Calculated properties

With r2SCAN+rVV10, we obtain for HfNb4Se7Te3 (#156) a formation energy from the elements of -0.93 eV per atom.
Calculations on NiCN2 (#194) (at the lattice parameters of PbCN2) with PBEsol+SOC (remark: doubtful) yield a DOS near EF (about ±0.2 eV) of 0.415 states/eV per atom.
Calculations on V2GaO6 (C2/m) with SevenNet-l3i5 (machine-learned potential) yield a lowest ω_opt(Γ) (< 0 if imaginary) of -293.3 cm-1.
Calculations on Ti3Fe (P63/mmc) with DFT-PBEsol yield a volume per atom of 14.7 A^3/atom.
With DFT-r2SCAN, we obtain for ScCuTe2 (#166) a calculated energy gap of 0.19 eV.
Calculations on SrPr2Sc2O7 (#139) with GAM yield a DOS near EF (about ±0.4 eV) of 0.993 states/eV per atom, a spin polarization near EF of 100 % and a maximum local spin moment of 1.991 Bohr magnetons.
Calculations on TaV2Rh3Ni6 (#12) with DFT-r2SCAN yield a volume per atom of 12.2 A^3/atom.
With EAM (force field), we obtain for Ti5Pd (#123) (+0.8% strain applied along the [001] axis) a volume per atom of 17.5 A^3/atom.